Simulation summary

With scalar-relativistic r2SCAN, we obtain for a free pair of neutral vanadium and iodine atoms (lowest electronic state found, classical scattering by the repulsive part of the potential, I striking V at rest, by laboratory energy) (remark: not checked against measurements) a cross-section for nuclear stopping at an energy of 349 eV of 678 eV Å², a cross-section for nuclear stopping at an energy of 1047 eV of 1240 eV Å², a cross-section for nuclear stopping at an energy of 3491 eV of 2120 eV Å² and a cross-section for nuclear stopping at an energy of 10474 eV of 3290 eV Å².

Calculations on an isolated pair of neutral B and Ne atoms (lowest electronic state found, classical scattering by the repulsive part of the potential, B striking Ne at rest, by laboratory energy) with scalar-relativistic r2SCAN (remark: not checked against measurements) yield a cross-section for nuclear stopping at an energy of 154 eV of 89.2 eV Å², a cross-section for nuclear stopping at an energy of 461 eV of 141 eV Å², a cross-section for nuclear stopping at an energy of 1536 eV of 171 eV Å² and a cross-section for nuclear stopping at an energy of 4607 eV of 166 eV Å².

Calculations on a free pair of neutral aluminum and krypton atoms (lowest electronic state found, classical scattering by the repulsive part of the potential, Al striking Kr at rest, by laboratory energy) with scalar-relativistic r2SCAN (remark: not checked against measurements) yield a cross-section for nuclear stopping at an energy of 132 eV of 185 eV Å², a cross-section for nuclear stopping at an energy of 397 eV of 300 eV Å², a cross-section for nuclear stopping at an energy of 1322 eV of 487 eV Å² and a cross-section for nuclear stopping at an energy of 3966 eV of 667 eV Å².

With scalar-relativistic r2SCAN, we obtain for a free pair of neutral sulfur and molybdenum atoms (lowest electronic state found, classical scattering by the repulsive part of the potential, Mo striking S at rest, by laboratory energy) (remark: not checked against measurements) a cross-section for nuclear stopping at an energy of 399 eV of 574 eV Å², a cross-section for nuclear stopping at an energy of 1198 eV of 1060 eV Å², a cross-section for nuclear stopping at an energy of 3993 eV of 1770 eV Å² and a cross-section for nuclear stopping at an energy of 11978 eV of 2560 eV Å².

Calculations on an isolated pair of neutral Os and Au atoms (lowest electronic state found, classical scattering by the repulsive part of the potential, Au striking Os at rest, by laboratory energy) with scalar-relativistic r2SCAN (remark: not checked against measurements) yield a cross-section for nuclear stopping at an energy of 204 eV of 564 eV Å², a cross-section for nuclear stopping at an energy of 611 eV of 1140 eV Å², a cross-section for nuclear stopping at an energy of 2035 eV of 2300 eV Å² and a cross-section for nuclear stopping at an energy of 6106 eV of 4050 eV Å².

With scalar-relativistic r2SCAN, we obtain for a free pair of neutral phosphorus and antimony atoms (lowest electronic state found, classical scattering by the repulsive part of the potential, P striking Sb at rest, by laboratory energy) (remark: not checked against measurements; the basis may hold a barely bound electron too tightly) a cross-section for nuclear stopping at an energy of 3763 eV of 749 eV Å².

Calculations on a free pair of neutral arsenic and gold atoms (lowest electronic state found, classical scattering by the repulsive part of the potential, Au striking As at rest, by laboratory energy) with scalar-relativistic r2SCAN (remark: not checked against measurements) yield a cross-section for nuclear stopping at an energy of 363 eV of 693 eV Å², a cross-section for nuclear stopping at an energy of 1089 eV of 1380 eV Å², a cross-section for nuclear stopping at an energy of 3629 eV of 2600 eV Å² and a cross-section for nuclear stopping at an energy of 10887 eV of 4320 eV Å².

With scalar-relativistic r2SCAN, we obtain for a free pair of neutral vanadium and iron atoms (lowest electronic state found, classical scattering by the repulsive part of the potential, Fe striking V at rest, by laboratory energy) (remark: not checked against measurements) a cross-section for nuclear stopping at an energy of 210 eV of 291 eV Å², a cross-section for nuclear stopping at an energy of 629 eV of 554 eV Å², a cross-section for nuclear stopping at an energy of 2096 eV of 1040 eV Å² and a cross-section for nuclear stopping at an energy of 6289 eV of 1600 eV Å².

Calculations on an isolated pair of neutral O and Cs atoms (lowest electronic state found, classical scattering by the repulsive part of the potential, O striking Cs at rest, by laboratory energy) with scalar-relativistic r2SCAN (remark: not checked against measurements) yield a cross-section for nuclear stopping at an energy of 112 eV of 68.0 eV Å², a cross-section for nuclear stopping at an energy of 336 eV of 125 eV Å², a cross-section for nuclear stopping at an energy of 1120 eV of 201 eV Å² and a cross-section for nuclear stopping at an energy of 3361 eV of 276 eV Å².

Calculations on a free pair of neutral chromium and palladium atoms (lowest electronic state found, classical scattering by the repulsive part of the potential, Cr striking Pd at rest, by laboratory energy) with scalar-relativistic r2SCAN (remark: not checked against measurements) yield a cross-section for nuclear stopping at an energy of 149 eV of 251 eV Å², a cross-section for nuclear stopping at an energy of 447 eV of 478 eV Å², a cross-section for nuclear stopping at an energy of 1489 eV of 900 eV Å² and a cross-section for nuclear stopping at an energy of 4466 eV of 1430 eV Å².

With scalar-relativistic r2SCAN, we obtain for a free pair of neutral phosphorus and selenium atoms (lowest electronic state found, classical scattering by the repulsive part of the potential, P striking Se at rest, by laboratory energy) (remark: not checked against measurements) a cross-section for nuclear stopping at an energy of 139 eV of 202 eV Å², a cross-section for nuclear stopping at an energy of 418 eV of 346 eV Å², a cross-section for nuclear stopping at an energy of 1392 eV of 577 eV Å² and a cross-section for nuclear stopping at an energy of 4177 eV of 809 eV Å².

With scalar-relativistic r2SCAN, we obtain for a free pair of neutral sulfur and iridium atoms (lowest electronic state found, classical scattering by the repulsive part of the potential, Ir striking S at rest, by laboratory energy) (remark: not checked against measurements) a cross-section for nuclear stopping at an energy of 700 eV of 674 eV Å², a cross-section for nuclear stopping at an energy of 2099 eV of 1300 eV Å², a cross-section for nuclear stopping at an energy of 6996 eV of 2360 eV Å² and a cross-section for nuclear stopping at an energy of 20987 eV of 3620 eV Å².